Ir$_{3}$RhGe$_{4}$ [Pm, monoclinic]
functional: r2SCAN meta-GGA
absorptive part of the interband relative permittivity at 0.5 eV: 19
absorptive part of the interband relative permittivity at 0.75 eV: 13
absorptive part of the interband relative permittivity at 1 eV: 10
absorptive part of the interband relative permittivity at 1.25 eV: 11
absorptive part of the interband relative permittivity at 1.5 eV: 11
absorptive part of the interband relative permittivity at 2 eV: 16

Sc$_{5}$GeS$_{5}$ [C2/m, monoclinic]
functional: r2SCAN meta-GGA
C$_{46}$: -1.0 GPa

CoCuRb$_{2}$Cl$_{6}$ [C2/m, monoclinic]
functional: r²SCAN+U
Cl 3p electron count per atom (filled states): 5.6
centroid of the occupied Cl 3p PDOS (E$_{VBM}$ = 0): -2.14 eV

GaPt$_{2}$Sc [P6$_{3}$/mmc, hexagonal]
functional: r2SCAN meta-GGA
reflectance trough wavelength: 470 nm
R$_{min}$ at the reflectivity dip: 42 %

RhMn$_{2}$Zr$_{3}$ [P4/mmm, tetragonal]
functional: r2SCAN meta-GGA
magnetization M: 0.00 μ_B/atom

zeta phase Zn$_{13}$Fe
functional: r2SCAN meta-GGA
electronic density of states at the Fermi level N(E$_{F}$): 0.23 per eV per atom

TaIrRhO$_{6}$ [P4$_{2}$nm, tetragonal]
functional: r2SCAN meta-GGA
Rh magnetic moment: 0.12 Bohr magnetons
Ir magnetic moment: 0.35 Bohr magnetons

In$_{3}$Fe$_{2}$La$_{12}$ [I4/mmm, tetragonal]
functional: r2SCAN meta-GGA
average volume of lanthanum atoms by Bader partitioning: 30.8 Å3
average volume of iron atoms by Bader partitioning: 25.1 Å3
average volume of indium atoms by Bader partitioning: 43.1 Å3